{"compound": "hydroxylated bixbyite In2O3(111), with 3.4 bridging OH per nm²", "system": "C atom (in C2H6Ga; bonded to 3 H and Ga; C-Ga 1.97 Å) of the adsorbed product of the step O-H* + GaMe3 → O-GaMe2* + CH4, coverage 0.56 per nm²", "method": "r²SCAN+rVV10", "remark": "the product may have lower forms", "min. C-H bond distance [angstrom]": 1.09, "C-H bond length (max) [angstrom]": 1.10, "height relative to the topmost heavy atom of the surface before adsorption [angstrom]": 2.3}